{"compound": "Hf8Zr2NiSb5", "space_group": "I422", "method": "r²SCAN", "elastic shear modulus [GPa]": 63, "Young's modulus (Y) [GPa]": 162}
{"compound": "RbHf2(AsO4)3", "space_group": "No. 167", "method": "r²SCAN", "self-trapped hole level depth [eV]": 2.42, "self-trapping energy EST of a hole [eV]": 0.85}
{"compound": "anti-CdI2-type Ti2O", "space_group": "P-3m1", "method": "r²SCAN", "E_f [eV per atom]": -2.0}
{"compound": "Mg3MoO6(12-32) surface", "space_group": "No. 148", "method": "r2SCAN+U", "remark": "perhaps lowered by a distortion", "specific surface energy [J/m2]": 1.1}
{"compound": "Hf2VAl3", "space_group": "No. 166", "method": "r²SCAN", "D_calc [g/cc]": 7.82, "ΔE vs. competing phases [meV per atom]": -39, "E_coh [eV per atom]": 5.21, "DOS at EF [per eV per atom]": 0.25}
{"compound": "BeCdSi2As4", "space_group": "I-4", "method": "r2SCANh", "calculated smallest direct band-gap energy Eg,dir [eV]": 1.97, "calculated Eg (with SOC) [eV]": 1.83, "D_calc [g/cc]": 4.66, "ΔE vs. competing phases [meV per atom]": 44}
{"compound": "Hf2Co3Ni4", "space_group": "No. 5", "method": "r²SCAN", "E_f [eV per atom]": -0.3}
{"compound": "ScZr2N2(0 1 0) surface", "space_group": "No. 71", "method": "r²SCAN", "specific surface energy [J/m2]": 1.6}
{"compound": "Sc2OsSi", "space_group": "No. 123", "system": "without spin polarization", "method": "r2SCAN+rVV10", "E_f [eV per atom]": -0.6}
{"compound": "ordered W0.75Mo0.25", "space_group": "No. 225", "system": "dilute Ta impurity", "method": "r²SCAN", "dilute heat of solution of Ta [eV]": -0.60, "tantalum solution energy E_sol at saturation [eV]": 0.01, "change in supercell volume due to one Ta atom [Å3]": 1.6}
{"compound": "Mg15MoSi16O48(1 1 0) surface", "space_group": "No. 8", "method": "r²SCAN", "remark": "may be polar", "specific surface energy [J/m2]": 1.1}
{"compound": "beta-Si3N4", "space_group": "P63/m", "system": "interstitial Zn", "method": "r2SCAN, against HSE06's band edges", "EC − ED [eV]": 2.73, "defect acceptor level above the valence band edge [eV]": 5.49, "ionization energy of the deepest defect level, measured from the nearer band edge [eV]": 2.73}